r2SCAN on HSE06 geometries predicts that a B-on-N antisite in BN (space group F-43m) (charge +1, spin 1/2, about Cs symmetry, nucleus: N with 4 B at 1.54 to 1.59 Å, 2.39 Å from the atom with the most spin) (remark: the ground state is unsure) has a quadrupole coupling eQVzz/h of ¹⁴N of 0.74 MHz and a net spin on the atom (in its Voronoi cell) of 0.047 electrons.